Q: What does DFT-LDA give for Ti3Pd3SiGe2 (P-62m)?
A: The electronic DOS in a window of about ±0.4 eV centered on the Fermi energy is 0.671 states/eV per atom.

Q: What does MS0 give for Ba2IrO4 (I4/mmm)?
A: The electronic DOS in a window of about ±0.4 eV centered on the Fermi energy is 0.461 states/eV per atom.

Q: What does r²SCAN give for V substituting for Co (6-fold site) in Hf4Co7Ge6 (Im-3m) (14.3% V) (remark: doubtful: the average over energy may be far from the value at the Fermi level itself, and can even change the other way)?
A: The electronic DOS in a window of about ±0.4 eV centered on the Fermi energy is 0.703 states/eV per atom.

Q: What does HSE give for Co6Al5CdSi3 (C2/m) (close pair)?
A: The electronic DOS in a window of about ±0.4 eV centered on the Fermi energy is 0.455 states/eV per atom.

Q: What does r2SCAN+D3(BJ) give for Zr3NbTe8 (R-3m)?
A: The electronic DOS in a window of about ±0.4 eV centered on the Fermi energy is 0.418 states/eV per atom.

Task: estimate the GGA-PBEsol result for neutral Cu on the Ga site (Cu_Ga) in LaCu2Ga3 (P6/mmm) (36-atom supercell).
Answer: electronic DOS in a window of about ±0.4 eV centered on the Fermi energy 0.328 states/eV per atom

Q: What does DFT-LDA give for Sb substituting for Sn (Sb_Sn) in TiSn2S6 (P-31m) (25% Sb doping)?
A: The electronic DOS in a window of about ±0.4 eV centered on the Fermi energy is 0.276 states/eV per atom.

Q: What does r²SCAN give for neutral Ag on the Sn site (Ag_Sn) in Ag4Sn3Se8 (R-3m) (30-atom supercell)?
A: The electronic DOS in a window of about ±0.4 eV centered on the Fermi energy is 0.319 states/eV per atom.

Q: What does DFT-LDA give for Ge substituting for Ga (Ge_Ga) in Sc10Ga3As3 (P-62m) (1 out of 6)?
A: The electronic DOS in a window of about ±0.4 eV centered on the Fermi energy is 0.775 states/eV per atom.

Task: estimate the BEEF-vdW result for a neutral Ti vacancy (next to 8 Ti and 4 Zn) in Ti6CuZn (P4/mmm) (32-atom cell).
Answer: electronic DOS in a window of about ±0.4 eV centered on the Fermi energy 1.460 states/eV per atom

Q: What does rev-vdW-DF2 give for Nb3Te4 (P63/m)?
A: The electronic DOS in a window of about ±0.4 eV centered on the Fermi energy is 0.475 states/eV per atom.

Q: What does HSE give for Ru2Co3 (P3m1)?
A: The electronic DOS in a window of about ±0.4 eV centered on the Fermi energy is 0.398 states/eV per atom, the spin polarisation of the electronic states near the Fermi level is -8.67 % and the highest spin moment of any atom is 2.265 μB.